Calculated properties

PdNi(11$\bar{2}$0) [No. 156] (slab thickness = 4.0 Å) was studied in PBEsol, where its magnetic moment per atom equals 0.58 μB per atom.